DFT (r2SCAN) gives AlZr$_2$ in #194 (using the Ti$_2$Al cell parameters) a ⟨d$_{NN}$⟩ of 2.669 Å and an average distance from the Zr site to the atoms in its nearest-neighbour shell of 2.891 Å. DFT (r2SCAN) predicts that AlZr$_4$C$_2$As in #187 (using the Zr$_4$SnC$_2$As cell parameters) has a ⟨d$_{NN}$⟩ of 2.488 Å and a mean distance d$_{avg}$ of the 12 nearest atoms from the Al site of 3.252 Å. DFT (r2SCAN) predicts that ordered Sr$_{0.75}$Ca$_{1.25}$As in #5 (+3.38% [010]/[001] shear strain) has a ⟨d$_{NN}$⟩ of 3.033 Å, a minimum first-shell coordination distance d$_{min}$ of As of 2.934 Å and a longest center-to-vertex distance in the As coordination polyhedron of 3.670 Å. hybrid DFT (HSE06) predicts that In$_3$ZnSbTe$_4$ in #1 (using the ZnIn$_3$AsTe$_4$ cell parameters) has a ⟨d$_{NN}$⟩ of 2.708 Å and a mean distance d$_{avg}$ of the 4 nearest atoms from the Sb site of 2.741 Å. DFT (r2SCAN) predicts that HgCu$_2$SiSeTe$_3$ in #8 (under uniaxial strain of -3.6% in the [100] direction, other dimensions fixed) has a ⟨d$_{NN}$⟩ of 2.464 Å, a minimum first-shell coordination distance d$_{min}$ of Cu of 2.394 Å and a longest center-to-vertex distance in the Cu coordination polyhedron of 2.558 Å. DFT (r2SCAN) predicts that ZrAgPdAu in Pmmm (on the lattice of ZrRhPdAu) has a ⟨d$_{NN}$⟩ of 2.775 Å and a mean distance d$_{avg}$ of the 12 nearest atoms from the Ag site of 2.849 Å. DFT (r2SCAN) gives Pd$_3$Zr in #139 (using the TaPd$_3$ cell parameters) a ⟨d$_{NN}$⟩ of 2.754 Å and a mean distance d$_{avg}$ of the 12 nearest atoms from the Zr site of 2.780 Å. DFT (r2SCAN) gives Ga$_2$SrSiN$_4$ in #121 (using the CaGa$_2$SiN$_4$ cell parameters) a ⟨d$_{NN}$⟩ of 1.873 Å and a mean distance d$_{avg}$ of the 4 nearest atoms from the Sr site of 2.383 Å. DFT (r2SCAN) predicts that SnCu$_2$Te$_3$ in #44 ((001)-plane biaxial strain: +1.6%, cell clamped out of plane) has a ⟨d$_{NN}$⟩ of 2.639 Å, a minimum first-shell coordination distance d$_{min}$ of Te of 2.601 Å and a longest center-to-vertex distance in the Te coordination polyhedron of 2.889 Å. DFT (r2SCAN) gives Zn$_4$Hg$_3$CdSe$_8$ in #156 (using the CdHg$_3$Zn$_4$S$_8$ cell parameters) a ⟨d$_{NN}$⟩ of 2.413 Å and a mean distance d$_{avg}$ of the 4 nearest atoms from the Se site of 2.454 Å. hybrid DFT (HSE06) gives Al$_2$BaO$_4$ in #182 (under uniaxial strain of +3% in the [0001] direction, other dimensions fixed) a ⟨d$_{NN}$⟩ of 1.928 Å, a minimum first-shell coordination distance d$_{min}$ of O of 1.755 Å and a longest center-to-vertex distance in the O coordination polyhedron of 1.773 Å. DFT (r2SCAN) gives BiGaO$_4$ in #65 (+2.25% [100]/[001] shear strain) a ⟨d$_{NN}$⟩ of 1.993 Å, a minimum first-shell coordination distance d$_{min}$ of Ga of 1.970 Å and a longest center-to-vertex distance in the Ga coordination polyhedron of 2.035 Å. DFT (r2SCAN) predicts that Ba2LiAuAs2 in P-6m2 (+2% biaxial strain in the (10-10) plane, other dimensions held) has a ⟨d$_{NN}$⟩ of 2.936 Å, a minimum first-shell coordination distance d$_{min}$ of As of 2.646 Å and a longest center-to-vertex distance in the As coordination polyhedron of 2.691 Å. DFT (r2SCAN) gives Al$_2$BAs$_3$ in #156 ((0001)-plane biaxial strain: +3%, cell clamped out of plane) a ⟨d$_{NN}$⟩ of 2.308 Å, a minimum first-shell coordination distance d$_{min}$ of As of 2.088 Å and a longest center-to-vertex distance in the As coordination polyhedron of 2.484 Å. DFT (r2SCAN) predicts that ZnCu$_2$Pd$_2$ in #139 (using the Pd$_2$Au$_2$Zn cell parameters) has a ⟨d$_{NN}$⟩ of 2.720 Å and a mean distance d$_{avg}$ of the 12 nearest atoms from the Cu site of 2.794 Å. DFT (r2SCAN) predicts that BeMg$_2$S$_3$ in #9 (+4.5% [010]/[001] shear strain) has a ⟨d$_{NN}$⟩ of 2.231 Å, a minimum first-shell coordination distance d$_{min}$ of S of 2.112 Å and a longest center-to-vertex distance in the S coordination polyhedron of 2.192 Å. DFT (r2SCAN) predicts that Ga$_2$NiRh$_3$ in #164 (+2.25% [0001]/[11$\bar{2}$0] shear strain) has a ⟨d$_{NN}$⟩ of 2.540 Å, a minimum first-shell coordination distance d$_{min}$ of Ni of 2.563 Å and a longest center-to-vertex distance in the Ni coordination polyhedron of 2.962 Å. DFT (r2SCAN) gives CdSe in P42/mnm (on the lattice of CdS) a ⟨d$_{NN}$⟩ of 2.513 Å and a mean distance d$_{avg}$ of the 4 nearest atoms from the Se site of 2.551 Å. DFT (r2SCAN) predicts that ZnIn$_2$Ba$_3$ in #123 (using the Ba$_3$Mg$_2$Zn cell parameters) has a ⟨d$_{NN}$⟩ of 3.691 Å and a mean distance d$_{avg}$ of the 14 nearest atoms from the In site of 3.965 Å. DFT (r2SCAN) gives NbCa$_3$O$_4$ in #13 (using the Ca$_3$VO$_4$ cell parameters) a ⟨d$_{NN}$⟩ of 2.292 Å and a mean distance d$_{avg}$ of the 6 nearest atoms from the Nb site of 2.294 Å. DFT (r2SCAN) gives A-La$_2$O$_3$ ((10$\bar{1}$0)-plane biaxial strain: +2.4%, cell clamped out of plane) a ⟨d$_{NN}$⟩ of 2.459 Å, a minimum first-shell coordination distance d$_{min}$ of La of 2.390 Å and a longest center-to-vertex distance in the La coordination polyhedron of 2.800 Å. r²SCAN+D3(BJ) gives Zr$_3$SSe$_5$ in #156 (using the Sn$_3$SSe$_5$ cell parameters) a ⟨d$_{NN}$⟩ of 2.669 Å and a mean distance d$_{avg}$ of the 6 nearest atoms from the Zr site of 2.677 Å. DFT-PBEsol predicts that Si$_3$C in #31 ((100)-plane biaxial strain: -1.5%, cell clamped out of plane) has a ⟨d$_{NN}$⟩ of 1.902 Å, a minimum first-shell coordination distance d$_{min}$ of Si of 1.881 Å and a longest center-to-vertex distance in the Si coordination polyhedron of 1.942 Å. r²SCAN+D3(BJ) predicts that SnAl$_2$ZnO$_6$ in #164 ((0001)-plane biaxial strain: +2.4%, cell clamped out of plane) has a ⟨d$_{NN}$⟩ of 1.899 Å, a minimum first-shell coordination distance d$_{min}$ of Zn of 2.133 Å and a longest center-to-vertex distance in the Zn coordination polyhedron of 2.133 Å.